Formula	Space group	Method	Average electron effective mass [m₀]
SrZn<sub>2</sub>N<sub>2</sub> (strontium zinc nitride)	P-3m1, No. 164	HSE06 with spin-orbit coupling where it matters	0.17